Computed values

CuTa2O6 (P2_1/c, no. 14) by HSE06, on the structure from r2SCAN+U, of the electrons alone, at long wavelengths => refractive index 2.209, birefringence δ 0.119
Hf4CN3 (Pmmm, no. 47) by DFT (PBEsol) => mass per unit volume 13.72 g cm⁻³, E_hull (compound itself excluded from the hull) 4 meV/atom, density of states at the Fermi level 0.27 per eV per atom
ScGaO3 (R3c, no. 161) by G₀W₀@r2SCAN (with r2SCAN's spin-orbit coupling added) => calculated spin-orbit-corrected G0W0 minimum direct gap 6.23 eV, calculated E_g,dir − E_g (G0W0+SOC) 0.00 eV
BiSnSe3 (R3m, no. 160) by r2SCAN+rVV10 => magnetic moment per atom 0.00 μB per atom
CdMnS2 (P3m1, no. 156), temperature: 300 by r2SCAN meta-GGA (remark: without scattering by spins) => largest eigenvalue of κ_lat (r2SCAN, phonon BTE, T = 300 K) 9.53 W m-1 K-1, isotopically pure average lattice thermal conductivity at 300 K (r2SCAN, BTE) 8.54 W m-1 K-1, a-axis lattice thermal conductivity at 300 K (r2SCAN, phonon BTE) 9.53 W m-1 K-1, κ_lat,b (300 K, BTE, r2SCAN) 9.53 W m-1 K-1, κ_L along c at 300 K (r2SCAN-BTE) 5.99 W m-1 K-1
(B3P4H16)(BF4) (P2_1/m, no. 11), (0 1 1) surface by r2SCAN+rVV10 => surface energy per unit area 0.14 J/m²
orthorhombic WO2, temperature: 300, grain: 50 by Boltzmann equation in r2SCAN+U => directionally averaged κ_L at 300 K (BTE, r2SCAN+U) 27.64 W m-1 K-1, minimum over directions of the lattice thermal conductivity κ_l at 300 K from Boltzmann transport using r2SCAN with a Hubbard U correction 20.62 W m-1 K-1, r2SCAN+U Boltzmann-transport phonon thermal conductivity anisotropy factor (highest/lowest direction) at T = 300 K 1.60, mean fractional linewidth ⟨Γ/ω⟩ at T = 300 K from the r2SCAN+U phonon Boltzmann equation 0.50 %, coherence fraction κ_C/κ_L at 300 K (r2SCAN+U, BTE) 0.87 %, average lattice thermal conductivity at 300 K for a grain size of 50 nm (r2SCAN+U) 7.9 W m-1 K-1
(10-11)-oriented Sc2WB6 surface (R-3m, no. 166) by r2SCAN meta-GGA => workfunction 3.41 eV
BeAl3 (Pm-3m) by DFT (PBEsol) => mass per unit volume 2.59 g cm⁻³, E_hull (compound itself excluded from the hull) 159 meV/atom, density of states at the Fermi level 0.39 per eV per atom
AcH2 (Fm-3m, no. 225) by r2SCAN meta-GGA => mass per unit volume 7.35 g cm⁻³, E_hull (compound itself excluded from the hull) -13 meV/atom, atomisation energy per atom 3.42 eV atom⁻¹, density of states at the Fermi level 0.29 per eV per atom; vs lab value: density 8.35 g/cm³ (CaF2 type, hydrogen content uncertain, AcH2+x, X-ray diffraction)
LiMgTiWO6 (R3, no. 146) by r2SCAN+rVV10 => compression modulus 173 GPa
Y7ZrW4N16 (P-1, no. 2) by r2SCAN meta-GGA => compression modulus 139 GPa